Simulation summary

DFT (r2SCAN) predicts that monoclinic Sr2NbN3 [C2/c] has a Nb–N nearest-neighbor distance of 1.94 Å and a Sr–N nearest-neighbor distance of 2.49 Å.
DFT (r2SCAN) gives orthorhombic Pa3B2C4 [Immm] a B–C nearest-neighbor distance of 1.56 Å and a Pa–C nearest-neighbor distance of 2.41 Å.
DFT (r2SCAN) predicts that Sr2ScPt4Sn3 [P-4m2] has a Pt–Sn nearest-neighbor distance of 2.64 Å, a Sc–Pt nearest-neighbor distance of 2.73 Å and a Sr–Sn nearest-neighbor distance of 3.47 Å.
r2SCAN+rVV10 gives YCuTe2 [Pnma] a Cu–Te nearest-neighbor distance of 2.55 Å and an Y–Te nearest-neighbor distance of 2.97 Å.
DFT (r2SCAN) predicts that orthorhombic Ni3Rh13 [Amm2] has a Ni–Rh nearest-neighbor distance of 2.62 Å, a Ni–Ni nearest-neighbor distance of 2.63 Å and a Rh–Rh nearest-neighbor distance of 2.64 Å.
r2SCAN+rVV10 gives Rb3Na2TlBi2 [P3m1] a Na–Bi nearest-neighbor distance of 3.26 Å, a Na–Tl nearest-neighbor distance of 3.51 Å, a Rb–Tl nearest-neighbor distance of 3.66 Å and a Rb–Bi nearest-neighbor distance of 3.67 Å.
DFT (r2SCAN) predicts that orthorhombic Mg3Zr13 [Amm2] has a Mg–Mg nearest-neighbor distance of 3.04 Å, a Mg–Zr nearest-neighbor distance of 3.07 Å and a Zr–Zr nearest-neighbor distance of 3.09 Å.
DFT (r2SCAN) gives tetragonal La12In3Al [P4/mmm] a La–Al nearest-neighbor distance of 3.52 Å, a La–La nearest-neighbor distance of 3.52 Å and a La–In nearest-neighbor distance of 3.57 Å.
r2SCAN+U predicts that K3CoF6 [C2/m] has a Co–F nearest-neighbor distance of 1.91 Å and a K–F nearest-neighbor distance of 2.53 Å.
DFT (r2SCAN) gives Ca2ScHfP4 [P2/m] a Hf–P nearest-neighbor distance of 2.64 Å, a Sc–P nearest-neighbor distance of 2.67 Å and a Ca–P nearest-neighbor distance of 2.87 Å.
DFT (r2SCAN) predicts that hexagonal Ca3PdAl3Ge2 [P-62m] has a Pd–Al nearest-neighbor distance of 2.72 Å, an Al–Ge nearest-neighbor distance of 2.74 Å and a Ca–Pd nearest-neighbor distance of 2.95 Å.
DFT (r2SCAN) predicts that orthorhombic La3Ni2Sn7 [Cmmm] has a Ni–Sn nearest-neighbor distance of 2.51 Å and a La–Sn nearest-neighbor distance of 3.28 Å.
r2SCAN+U+rVV10 predicts that monoclinic CoZrBr6 [C2/c] has a Co–Br nearest-neighbor distance of 2.60 Å and a Zr–Br nearest-neighbor distance of 2.63 Å.
r2SCAN+U gives monoclinic CoMnSeO6 [C2/c] a Se–O nearest-neighbor distance of 1.76 Å, a Co–O nearest-neighbor distance of 1.86 Å and a Mn–O nearest-neighbor distance of 1.97 Å.
DFT (r2SCAN) gives monoclinic NbPd8Cu2 [C2/m] a Pd–Cu nearest-neighbor distance of 2.65 Å and a Nb–Pd nearest-neighbor distance of 2.68 Å.
DFT (r2SCAN) gives monoclinic Ag7Te2S2 [C2/m] an Ag–S nearest-neighbor distance of 2.46 Å and an Ag–Te nearest-neighbor distance of 2.91 Å.
DFT (r2SCAN) predicts that PuCoSb [F-43m] has a Co–Sb nearest-neighbor distance of 2.77 Å and a Pu–Co nearest-neighbor distance of 2.77 Å.
DFT (r2SCAN) predicts that monoclinic BiZnF5 [C2/c] has a Zn–F nearest-neighbor distance of 1.91 Å and a Bi–F nearest-neighbor distance of 2.24 Å.
DFT (r2SCAN) predicts that orthorhombic Ca4CoSn8 [Pmm2] has a Co–Sn nearest-neighbor distance of 2.42 Å, a Sn–Sn nearest-neighbor distance of 2.95 Å and a Ca–Sn nearest-neighbor distance of 3.24 Å.
DFT (r2SCAN) predicts that Ca2Cu3In5 [Cmc21] has a Cu–In nearest-neighbor distance of 2.66 Å and a Ca–Cu nearest-neighbor distance of 2.97 Å.
r2SCAN+rVV10 gives cubic Ba12Ga3O4 [Im-3] a Ba–O nearest-neighbor distance of 2.74 Å and a Ba–Ga nearest-neighbor distance of 3.41 Å.
r2SCAN+rVV10 predicts that monoclinic Sc2I3 [C2/m] has a Sc–I nearest-neighbor distance of 2.85 Å.
DFT (r2SCAN) gives monoclinic Hf2GaAl6 [C2/m] an Al–Al nearest-neighbor distance of 2.65 Å and a Hf–Ga nearest-neighbor distance of 2.73 Å.
r2SCAN+U gives monoclinic Sr2MgNpO6 [P21/c] a Np–O nearest-neighbor distance of 2.06 Å, a Mg–O nearest-neighbor distance of 2.10 Å and a Sr–O nearest-neighbor distance of 2.53 Å.